Formula; System; Theory; Remark; Result
the reaction BHCl2* → BHCl* + Cl* on Mo(321); -; r2SCAN+rVV10//rev-vdW-DF2; not checked against measurements; reaction energy at infinite separation of the adsorbed species -1.41 eV
the reaction Rh(EtCp)* + O* → Rh* + cyclo[C(CH2CH3)(O)CHCHCHCH]* on Rh(211); -; RPBE//rev-vdW-DF2; this method puts whole depositions too far uphill; reaction energy at infinite separation of the adsorbed species 1.20 eV
dried a-SiO2 substrate with strained Si exposed at the surface and free OH at 1.4 groups/nm²; "reaction [C6H5N]H* + HfCl4 → [C6H5N]HfCl3* + HCl at a full inhibitor layer of aniline (bound by aniline → C6H6N* + H*; 1.4 per nm²), less one molecule per cell,, in-plane cell area 1.45 nm²"; HSE06-D3(BJ)//r2SCAN+rVV10; "not checked against measurements; one patch of a glass that a learned potential made; the slab has a lower form"; "ΔE_rxn (separated reactants → adsorbed products) -0.14 eV; reaction energy between isolated reactants and isolated products 0.31 eV"
NH2NH* dissociation to NHNH* + H* at the (111) surface of copper; -; optB88-vdW//rev-vdW-DF2; not checked against measurements; reaction energy at infinite separation of the adsorbed species 0.77 eV
reaction SiBr2I* → SiBr2* + I* on Si-terminated ZrSi2(021) (axes c < a < b); -; rev-vdW-DF2; not checked against measurements; reaction energy at infinite separation of the adsorbed species -0.89 eV
reaction Mo(NH2)* → Mo* + NH2* on Mo/N-terminated β-Mo2N(001); -; rev-vdW-DF2; this method puts whole depositions too far uphill; reaction energy at infinite separation of the adsorbed species 0.45 eV
step from cyclo[C(CH2)CHCHCHCH]* and O* (initial state) to cyclo[C(CH)CHCHCHCH]* and OH* (final state) on the Ir(111) facet; -; optB88-vdW//rev-vdW-DF2; not checked against measurements; reaction energy at infinite separation of the adsorbed species 0.93 eV
clean Ru(0001); "reaction SiMe3Cl → C3H8ClSi* + H* (by C-H scission; SiMe3Cl = chlorotrimethylsilane), in-plane cell area 1.01 nm²"; rev-vdW-DF2//r2SCAN+rVV10; not checked against measurements; ΔE, separated reactants → adsorbed products, annealed surface -1.24 eV